Computed values

1. Ge-doped BAs (F-43m, 6.25% of As sites substituted, 2.3×10²¹ cm⁻³), periodic array of neutral dopants, at the undoped r2SCAN lattice, no spin-orbit coupling: HSE06 on r²SCAN geometries (remark: not checked against measurements) shift of the valence band edge on doping (aligned at the host's cores) 0.324 eV, spectral weight kept by the valence band edge 96 %, share of the valence band edge on Ge 6.6 %, shift of the conduction band edge on doping (aligned at the host's cores) 0.150 eV, spectral weight kept by the conduction band edge 99 %, share of the conduction band edge on Ge 2.6 %
2. In2O3 (Ia-3) doped with manganese to 9.5×10²⁰ cm⁻³ (3.12% of the indium sites), periodic array of neutral dopants, site beside 6 O, at the undoped r2SCAN lattice, site symmetry 2, no spin-orbit coupling: TASK on r²SCAN geometries (remark: not checked against measurements; another form is close in energy, and other methods may prefer it) shift of the valence band edge on doping (aligned at the host's cores) 0.028 eV, spectral weight kept by the valence band edge 94 %, share of the valence band edge on Mn 4.2 %, spin splitting of the valence band edge (minority minus majority) -0.005 eV, shift of the conduction band edge on doping (aligned at the host's cores) 0.071 eV, spectral weight kept by the conduction band edge 99 %
3. heavily doped InSb (F-43m) with 3.12% substitution of In by B ([B] = 4.5×10²⁰ cm⁻³), periodic array of neutral dopants, at the undoped r2SCAN+rVV10 lattice, no spin-orbit coupling: r²SCAN (remark: not checked against measurements; the doped cell's gap is inverted; the doped cell is a semimetal) shift of the valence band edge on doping (aligned at the host's cores) -0.008 eV, spectral weight kept by the valence band edge 96 %, share of the valence band edge on B 0.3 %, shift of the conduction band edge on doping (aligned at the host's cores) -0.161 eV, spectral weight kept by the conduction band edge 89 %, share of the conduction band edge on B 2.9 %
4. In2O3 (Ia-3) doped with phosphorus to 9.5×10²⁰ cm⁻³ (3.12% of the indium sites), periodic array of neutral dopants, site beside 6 O, at the undoped r2SCAN lattice, site symmetry 2, no spin-orbit coupling: LAK on r²SCAN geometries (remark: not checked against measurements) shift of the valence band edge on doping (aligned at the host's cores) -0.079 eV, spectral weight kept by the valence band edge 74 %, share of the valence band edge on P 0.0 %, shift of the conduction band edge on doping (aligned at the host's cores) -0.151 eV, spectral weight kept by the conduction band edge 91 %, share of the conduction band edge on P 0.7 %
5. Te-doped 2H-WSe2 (P63/mmc, 6.25% of Se sites substituted, 2.0×10²¹ cm⁻³), bulk layered crystal, periodic array of neutral dopants, at the undoped r2SCAN+rVV10 lattice, no spin-orbit coupling: LAK on r²SCAN+rVV10 geometries (remark: not checked against measurements) shift of the valence band edge on doping (aligned at the host's cores) 0.015 eV, spectral weight kept by the valence band edge 98 %, share of the valence band edge on Te 1.4 %, shift of the conduction band edge on doping (aligned at the host's cores) -0.028 eV, spectral weight kept by the conduction band edge 98 %, share of the conduction band edge on Te 4.2 %
6. 4H-SiC:Mn (P63mc, [Mn] = 1.3×10²¹ cm⁻³, 2.78% of Si sites), periodic array of neutral dopants, site beside 4 C (quasi-cubic), at the undoped r2SCAN lattice, site symmetry 3m, no spin-orbit coupling: HSE06 on r²SCAN geometries (remark: not checked against measurements; another form is close in energy, and other methods may prefer it) shift of the valence band edge on doping (aligned at the host's cores) -0.109 eV, spectral weight kept by the valence band edge 82 %, share of the valence band edge on Mn 1.4 %, spin splitting of the valence band edge (minority minus majority) 0.043 eV, shift of the conduction band edge on doping (aligned at the host's cores) 0.036 eV, spectral weight kept by the conduction band edge 92 %
7. wurtzite CdS (P6₃mc) in which Al replaces 6.25% of the Cd atoms, a dopant density of 1.2×10²¹ cm⁻³, periodic array of neutral dopants, at the undoped r2SCAN+rVV10 lattice, no spin-orbit coupling: HSE06 on r²SCAN geometries (remark: not checked against measurements) shift of the valence band edge on doping (aligned at the host's cores) -0.070 eV, spectral weight kept by the valence band edge 81 %, share of the valence band edge on Al 0.1 %, shift of the conduction band edge on doping (aligned at the host's cores) -0.265 eV, spectral weight kept by the conduction band edge 96 %, share of the conduction band edge on Al 3.7 %
8. Se-doped BP (F-43m, 3.12% of P sites substituted, 1.3×10²¹ cm⁻³), periodic array of neutral dopants, at the undoped r2SCAN lattice, no spin-orbit coupling: TASK on r²SCAN geometries (remark: not checked against measurements) shift of the valence band edge on doping (aligned at the host's cores) -0.079 eV, spectral weight kept by the valence band edge 99 %, share of the valence band edge on Se 1.5 %, shift of the conduction band edge on doping (aligned at the host's cores) -0.091 eV, spectral weight kept by the conduction band edge 99 %, share of the conduction band edge on Se 3.2 %
9. zinc-doped GaAlAs2 (P-4m2) containing 3.4×10²⁰ cm⁻³ of substitutional Zn_Ga (3.12% of that sublattice), ordered alloy, periodic array of neutral dopants, at the undoped r2SCAN lattice, no spin-orbit coupling: r²SCAN (remark: not checked against measurements) shift of the valence band edge on doping (aligned at the host's cores) 0.054 eV, spectral weight kept by the valence band edge 95 %, share of the valence band edge on Zn 1.7 %, shift of the conduction band edge on doping (aligned at the host's cores) 0.039 eV, spectral weight kept by the conduction band edge 98 %, share of the conduction band edge on Zn 0.2 %
10. heavily doped ZnTe (F-43m) with 3.12% substitution of Te by Sb ([Sb] = 5.6×10²⁰ cm⁻³), periodic array of neutral dopants, at the undoped r2SCAN+rVV10 lattice, no spin-orbit coupling: r²SCAN (remark: not checked against measurements) shift of the valence band edge on doping (aligned at the host's cores) 0.148 eV, spectral weight kept by the valence band edge 88 %, share of the valence band edge on Sb 11 %, shift of the conduction band edge on doping (aligned at the host's cores) 0.060 eV, spectral weight kept by the conduction band edge 97 %, share of the conduction band edge on Sb 1.0 %
11. 2H-MoS2 (P63/mmc) with P on 1.56% of the S sites (5.8×10²⁰ cm⁻³), bulk layered crystal, periodic array of neutral dopants, at the undoped r2SCAN+rVV10 lattice, no spin-orbit coupling: LAK on r²SCAN+rVV10 geometries (remark: not checked against measurements) shift of the valence band edge on doping (aligned at the host's cores) 0.073 eV, spectral weight kept by the valence band edge 96 %, share of the valence band edge on P 2.4 %, shift of the conduction band edge on doping (aligned at the host's cores) 0.020 eV, spectral weight kept by the conduction band edge 98 %, share of the conduction band edge on P 0.2 %
12. carbon-doped GaAlAs2 (P-4m2) containing 6.8×10²⁰ cm⁻³ of substitutional C_Ga (6.25% of that sublattice), ordered alloy, periodic array of neutral dopants, at the undoped r2SCAN lattice, no spin-orbit coupling: LAK on r²SCAN geometries (remark: not checked against measurements) shift of the valence band edge on doping (aligned at the host's cores) -0.011 eV, spectral weight kept by the valence band edge 97 %, share of the valence band edge on C 0.6 %, spin splitting of the valence band edge (minority minus majority) 0.013 eV
13. InGaZnO4 (R3m) with La on 6.25% of the In sites (7.7×10²⁰ cm⁻³), crystal with Ga and Zn in separate layers, periodic array of neutral dopants, at the undoped r2SCAN lattice, no spin-orbit coupling: LAK on r²SCAN geometries (remark: not checked against measurements) shift of the valence band edge on doping (aligned at the host's cores) 0.008 eV, spectral weight kept by the valence band edge 98 %, share of the valence band edge on La 0.1 %, shift of the conduction band edge on doping (aligned at the host's cores) 0.096 eV, spectral weight kept by the conduction band edge 96 %, share of the conduction band edge on La 0.2 %
14. O-doped 2H-MoTe2 (P63/mmc, 6.25% of Te sites substituted, 1.6×10²¹ cm⁻³), bulk layered crystal, periodic array of neutral dopants, at the undoped r2SCAN+rVV10 lattice, no spin-orbit coupling: LAK on r²SCAN+rVV10 geometries (remark: not checked against measurements) shift of the valence band edge on doping (aligned at the host's cores) 0.327 eV, spectral weight kept by the valence band edge 61 %, share of the valence band edge on O 12 %, shift of the conduction band edge on doping (aligned at the host's cores) 0.120 eV, spectral weight kept by the conduction band edge 71 %, share of the conduction band edge on O 0.9 %
15. R3m-phase InGaZnO4 doped on the Zn site at Ce/(Ce + Zn) = 11.1 at.% (1.4×10²¹ Ce atoms/cm³), crystal with Ga and Zn in separate layers, periodic array of neutral dopants, at the undoped r2SCAN lattice, no spin-orbit coupling: HSE06 on r²SCAN geometries (remark: not checked against measurements) shift of the valence band edge on doping (aligned at the host's cores) -0.173 eV, spectral weight kept by the valence band edge 73 %, share of the valence band edge on Ce 0.4 %, shift of the conduction band edge on doping (aligned at the host's cores) -0.107 eV, spectral weight kept by the conduction band edge 91 %, share of the conduction band edge on Ce 2.7 %
16. S-site-doped 2H-WS2 (P63/mmc) with an atomic ratio Se/(S + Se) of 2.08% (7.7×10²⁰ cm⁻³), bulk layered crystal, periodic array of neutral dopants, at the undoped r2SCAN+rVV10 lattice, no spin-orbit coupling: LAK on r²SCAN+rVV10 geometries (remark: not checked against measurements) shift of the valence band edge on doping (aligned at the host's cores) -0.002 eV, spectral weight kept by the valence band edge 100 %, share of the valence band edge on Se 0.5 %, shift of the conduction band edge on doping (aligned at the host's cores) -0.009 eV, spectral weight kept by the conduction band edge 100 %, share of the conduction band edge on Se 1.1 %
17. GaP (F-43m) with B on 3.12% of the Ga sites (7.7×10²⁰ cm⁻³), periodic array of neutral dopants, at the undoped r2SCAN lattice, no spin-orbit coupling: TASK on r²SCAN geometries (remark: not checked against measurements) shift of the valence band edge on doping (aligned at the host's cores) 0.011 eV, spectral weight kept by the valence band edge 98 %, share of the valence band edge on B 0.4 %, shift of the conduction band edge on doping (aligned at the host's cores) -0.046 eV, spectral weight kept by the conduction band edge 91 %, share of the conduction band edge on B 2.6 %
18. GaN:Bi (P6₃mc) with [Bi] = 6.1×10²⁰ cm⁻³ (1.39% of N sites), periodic array of neutral dopants, at the undoped r2SCAN lattice, no spin-orbit coupling: r²SCAN (remark: not checked against measurements) shift of the valence band edge on doping (aligned at the host's cores) -0.095 eV, spectral weight kept by the valence band edge 86 %, share of the valence band edge on Bi 0.9 %, shift of the conduction band edge on doping (aligned at the host's cores) 0.012 eV, spectral weight kept by the conduction band edge 96 %, share of the conduction band edge on Bi 0.5 %
19. heavily doped InSb (F-43m) with 3.12% substitution of In by Ga ([Ga] = 4.5×10²⁰ cm⁻³), periodic array of neutral dopants, at the undoped r2SCAN+rVV10 lattice, no spin-orbit coupling: r²SCAN (remark: not checked against measurements) shift of the valence band edge on doping (aligned at the host's cores) -0.006 eV, spectral weight kept by the valence band edge 99 %, share of the valence band edge on Ga 0.4 %, shift of the conduction band edge on doping (aligned at the host's cores) -0.048 eV, spectral weight kept by the conduction band edge 98 %, share of the conduction band edge on Ga 2.3 %
20. 3C polytype of SiC (F-43m) with oxygen substituting for 3.12% of the carbon at a dopant density of 1.5×10²¹ cm⁻³, periodic array of neutral dopants, at the undoped r2SCAN lattice, site symmetry 3m, no spin-orbit coupling: HSE06 on r²SCAN geometries (remark: not checked against measurements; another form is close in energy, and other methods may prefer it) shift of the valence band edge on doping (aligned at the host's cores) -0.131 eV, spectral weight kept by the valence band edge 96 %, share of the valence band edge on O 0.8 %, shift of the conduction band edge on doping (aligned at the host's cores) -0.180 eV, spectral weight kept by the conduction band edge 96 %, share of the conduction band edge on O 1.5 %
21. γ-InSe:Cl (R3m) with 2% of Se replaced by Cl (3.4 × 10^20 cm^-3), bulk layered crystal, periodic array of neutral dopants, site beside 3 In (in its layer's upper half, along z), at the undoped r2SCAN+rVV10 lattice, no spin-orbit coupling: r²SCAN on r²SCAN+rVV10 geometries (remark: not checked against measurements) shift of the valence band edge on doping (aligned at the host's cores) -0.035 eV, spectral weight kept by the valence band edge 98 %, share of the valence band edge on Cl 0.3 %, shift of the conduction band edge on doping (aligned at the host's cores) -0.056 eV, spectral weight kept by the conduction band edge 98 %, share of the conduction band edge on Cl 0.9 %
22. In2O3 (Ia-3) doped with boron to 9.5×10²⁰ cm⁻³ (3.12% of the indium sites), periodic array of neutral dopants, site beside 6 O, at the undoped r2SCAN lattice, site symmetry 1, no spin-orbit coupling: HSE06 on r²SCAN geometries (remark: not checked against measurements; another form is close in energy, and other methods may prefer it) shift of the valence band edge on doping (aligned at the host's cores) 0.037 eV, spectral weight kept by the valence band edge 83 %, share of the valence band edge on B 0.0 %, shift of the conduction band edge on doping (aligned at the host's cores) 0.035 eV, spectral weight kept by the conduction band edge 94 %, share of the conduction band edge on B 0.3 %
23. Se-site-doped 2H-MoSe2 (P63/mmc) with an atomic ratio S/(Se + S) of 2.08% (6.7×10²⁰ cm⁻³), bulk layered crystal, periodic array of neutral dopants, at the undoped r2SCAN+rVV10 lattice, no spin-orbit coupling: TASK on r²SCAN+rVV10 geometries (remark: not checked against measurements) shift of the valence band edge on doping (aligned at the host's cores) 0.006 eV, spectral weight kept by the valence band edge 100 %, share of the valence band edge on S 0.7 %, shift of the conduction band edge on doping (aligned at the host's cores) 0.008 eV, spectral weight kept by the conduction band edge 98 %, share of the conduction band edge on S 0.3 %
24. cubic ZnS (F-43m) with I on 6.25% of the S sites (1.6×10²¹ cm⁻³), periodic array of neutral dopants, at the undoped r2SCAN lattice, no spin-orbit coupling: TASK on r²SCAN geometries (remark: not checked against measurements) shift of the valence band edge on doping (aligned at the host's cores) -0.014 eV, spectral weight kept by the valence band edge 95 %, share of the valence band edge on I 4.9 %